Task: estimate the HSE06@PBE result for monoclinic Al5 Ga1 P6 (Pm).
Answer: calculated largest gap near EF 2.280 eV and calculated energy separation between the highest filled and lowest empty states 2.280 eV